Simulation summary

Within HSE06-D3(BJ)//r2SCAN+rVV10, the reaction NH2* + MeOH → OMe* + NH3 (surface group's replacement) on amorphous Si2N2O with 1.7 NH2, 3.4 OH and 3.4 NH per nm² (1.18 nm² cell) (remark: one patch of a glass that a learned potential made) is found to have a calculated gap of the thin slab with its surface states (before the step) of 5.19 eV, a highest occupied level of the slab (before the step, relative to vacuum) of -6.25 eV and a lowest unoccupied level of the slab (before the step, relative to vacuum) of -1.06 eV. The etch step *Y + *OH + HF(g) → *Y-F + H2O(g) (HF turning OH into H2O; once the site has reacted with 1 HF) on bare bixbyite Y2O3(111) (1.94 nm² cell) was studied in HSE06-D3(BJ)//r2SCAN+rVV10, where its calculated gap of the thin slab with its surface states (before the step) equals 4.37 eV, its highest occupied level of the slab (before the step, relative to vacuum) equals -6.24 eV, its lowest unoccupied level of the slab (before the step, relative to vacuum) equals -1.87 eV, its calculated gap of the thin slab with its surface states (at the transition state) equals 4.37 eV, its calculated gap of the thin slab with its surface states (after the step, with any gaseous product gone) equals 4.38 eV and its highest occupied level of the slab (after the step, with any gaseous product gone, relative to vacuum) equals -6.40 eV.